Calculations on the reaction CH3CH* → CH2CH* + H* on Al-terminated θ-CuAl2(001) with RPBE//rev-vdW-DF2 (remark: not checked against measurements) yield a surface reaction energy ΔE, each adsorbate in its own cell of 0.29 eV.

Calculations on one CH4 molecule in amorphous SiBCN with 8% H (modelled as Si28B24N54C8H10) (at one cell's bottleneck, in a ring of 5 Si, 3 B, 2 C and 6 N atoms, centred 1.58 Å from the nearest atom of the undisturbed glass, closest contact H to B 1.81 Å, at the transition state) with r2SCAN+rVV10 (remark: the glass is a bond-switching model; for the intact gas, which may also react with the glass) yield a net molecular charge (Bader) of -0.02 e, a max. bond length (molecule) of 1.095 angstrom, a maximum atomic displacement of the glass of 1.13 angstrom and a strain energy of the glass network of 0.70 eV.

With r2SCAN+rVV10//rev-vdW-DF2, we obtain for solid Ga(C7H9N)Cl3 (C7H9N has SMILES Cc1cncc(C)c1) (molecular crystal, space group P-1, 2 formula units per primitive cell) (remark: the same calculation in rev-vdW-DF2 missed its lab check on differences between like compounds; melting and decomposition are ignored; a very soft mode may overstate the entropy and pressure) a log₁₀(P_sat/Pa) at 25 °C of -4.2, a log₁₀(P_sat/Pa) at 100 °C of 0.0, a log₁₀(P_sat/Pa) at 150 °C of 2.0, a log₁₀(P_sat/Pa) at 200 °C of 3.5 and a sublimation point at 1 Torr of 428 K.

Calculations on Ge (Fd-3m) with B on 1.85% of the Ge sites (8.1×10²⁰ cm⁻³) (periodic array of neutral dopants, at the undoped r2SCAN lattice, no spin-orbit coupling, conduction band edge taken at L) with LAK on r2SCAN geometries (remark: not checked against measurements) yield a Fermi energy below the valence band edge for jellium doping of the pure host to the same hole density of 0.357 eV.

With HISS, we obtain for F occupying the oxygen site in a-InGaZnO4 cooled from the melt at 3 K/ps (at an O site originally bonded to Ga at 1.89 Å, Ga at 1.89 Å, Ga at 1.92 Å) (remark: a learned potential made the glass; not checked against measurements; one site in one model; includes a lasting rearrangement of the glass) a (+/-) defect level below the bottom of the conduction band of -0.36 eV.

With ωB97M-V/C-PCM//B3LYP-D4, we obtain for Si(OSiH3)3–CH3 + H3O⁺(aq) (Si–C acid hydrolysis, low-k OSG cluster model) (3 further explicit waters, etchant at 1 mol/L, direct path with no adduct) (remark: this method missed its lab check; probably too high, as the hydronium must stay beside the bond) a maximum Gibbs energy rise from the reactants or any minimum to a later transition state at 25 °C of 197.9 kJ/mol and a log10 of the Eyring rate constant per bond (s⁻¹) at 25 °C and 1 M etchant of -21.9.

With RPBE-D3//r2SCAN+rVV10, we obtain for EtOH adsorbed on bare Ge(100), with buckled dimers (p(2×2)) (coverage 0.78 per nm², intact) (remark: the same calculation in r2SCAN+rVV10 missed its lab check) an E_slab+ads − E_slab − E_ads,free of -0.61 eV.

With PBE0-D3(BJ)//ωB97X-D3(BJ), we obtain for the reaction MoO2(NH2)2(g) + e⁻ → MoO2(NH2)⁺(g) + NH2⁻(g) + e⁻ (remark: not checked against measurements) a thermochemical reaction threshold ΔE(0 K) of 11.72 eV.

Calculations on the reaction AlBr* + F* + SiBr4(g) → AlBr2* + SiFBr3(g) at a top Al atom (originally bonded to 5 F) on fivefold-coordinated site on the α-AlF3 (01-12) surface (1.92 nm² cell) with ωB97M-V//r2SCAN+rVV10 (remark: not checked against measurements; a state may be metastable) yield a ΔE of ligand uptake of -0.01 eV.

Calculations on a full inhibitor layer of diethyl disulfide (bound by Et2S2 → 2 C2H5S*) on W(110) (clean surface) (1.48 nm² cell, 2.7 molecules per nm²) with rev-vdW-DF2//r2SCAN+rVV10 (remark: r2SCAN+rVV10 missed its lab check on layers' densities and losses) yield a reaction energy per molecule, averaged over the layer of -4.66 eV and a reaction energy for re-adsorption of the most weakly bound molecule of -4.05 eV.

Calculations on one NO molecule in hydrogenated amorphous silicon carbon nitride (SiCN:H) with 21 at.% H (model composition Si46N32C26H28) (at one cell's lowest site, centred 2.41 Å from the nearest atom of the undisturbed glass, closest contact N to H 2.19 Å) with PBE0-D3(BJ) on r2SCAN+rVV10 geometries (remark: not checked against measurements; the glass is a bond-switching model; the search can miss sites where the gas takes an electron or reacts; for the intact gas, which may also react with the glass) yield an insertion energy (from the gas phase, negative when bound) of -0.30 eV.

With binary-encounter-Bethe (BEB) theory on Hartree-Fock orbitals with an ωB97M-V threshold, we obtain for gaseous Te(iPr)Cl (name: chloro(isopropyl)tellurium) (remark: not checked against measurements) a total cross section for ionization by electron impact at 70 eV of 16.1 Å², a total cross section for ionization by electron impact at 100 eV of 15.3 Å², a total cross section for ionization by electron impact at 200 eV of 11.7 Å², a total cross section for ionization by electron impact at 500 eV of 6.64 Å² and a total cross section for ionization by electron impact at 1000 eV of 3.97 Å².